According to r2SCAN+rVV10//rev-vdW-DF2, the elementary step CH3C(O)2CHC(CH)O* + * → CH3C(O)2CHC(C)O* + H* on Rh(100) (remark: not checked against measurements) has a reaction energy at infinite separation of the adsorbed species of -0.11 eV.

According to r2SCAN+rVV10//rev-vdW-DF2, the dissociation of adsorbed CH3CH2OH into adsorbed CH3CHOH and H on CH3-precovered Ru(0001) (5.9 CH3 per nm²) (1.02 nm² surface supercell) (remark: not checked against measurements) has a reaction energy at infinite separation of the adsorbed species of -0.08 eV.

According to r2SCAN+rVV10//rev-vdW-DF2, MeCp* → cyclo[C(CH2)CHCHCHCH]* + H* over Ir(100) (remark: not checked against measurements) has a reaction energy at infinite separation of the adsorbed species of -0.57 eV.

According to optB88-vdW//rev-vdW-DF2, the reaction Co(tmeda)Cl2* + Si* → Co(tmeda)Cl* + SiCl* on Si-terminated CoSi2(111) (tmeda: tetramethylethylenediamine) (remark: this method puts whole depositions too far uphill) has a reaction energy at infinite separation of the adsorbed species of -0.63 eV.

According to rev-vdW-DF2//r2SCAN+rVV10, the reaction O-H* + Co(MeCp)2 → O-Co(MeCp)* + MeCpH (first ligand exchange) on hydroxylated α-cristobalite SiO2(101) with 4.9 single silanols per nm² (surface cell area 1.63 nm²) (remark: not checked against measurements; its electronic state is in doubt) has a reaction energy ΔE, separated reactants → separated products of 1.43 eV, a best-site reaction energy including product desorption, from separated reactants to separated products (best of the sites found) of 1.17 eV and a desorption energy of the volatile product of 1.15 eV.

At the optB88-vdW//rev-vdW-DF2 level, the dissociation of adsorbed cyclo[CH2CH2CHCHCH] into adsorbed cyclopentadiene and H on the Al-terminated (100) surface of NiAl (remark: not checked against measurements) shows a reaction energy at infinite separation of the adsorbed species of -0.46 eV.

At the optB88-vdW//rev-vdW-DF2 level, the surface reaction AlH(CH3)2Cl(ads) + NiCl(ads) → Al(CH3)2Cl(ads) + NiHCl(ads) on Al-terminated Ni2Al3(10-11) (remark: this method puts whole depositions too far uphill) shows a reaction energy at infinite separation of the adsorbed species of 0.06 eV.

At the r2SCAN+rVV10//rev-vdW-DF2 level, the reaction Me-amd* → CH3CNCH3* + CH3N* on Al/Cu-terminated η2-CuAl(001) (axes b < c < a) (Me-amd: N,N'-dimethylacetamidinate) (remark: not checked against measurements) shows a reaction energy at infinite separation of the adsorbed species of 0.70 eV.